Computed values

Compound & Space group & System & Functional & Computed band gap [eV] \\
\hline
VRuCoSi3 & R3m & under biaxial strain of -2% in the (0001) plane & HSE & 0.00 \\